Computed values

| Compound | Symmetry | Case | Method | Calculated band gap [eV] | expt. |
|---|---|---|---|---|---|
| CaPdO3 | R-3 | - | PBEsol+DMFT | 2.13 | - |
| MoAs2 | Cmc21 | - | HSE06 | 0.00 | MoAs2 (C2/m): band gap 0 eV (a metal, no gap) |
| wurtz-stannite Cu2CdSiS4 | - | +1.5% axial strain in the [010] direction | HSE06 | 2.36 | unstrained Cu2CdSiS4 (wurtz-stannite, Pmn21): band gap 2.45 eV (300 K, indirect) |
| Cd2SnGeBr8 | P-1 | - | evGW0@r2SCAN | 3.68 | - |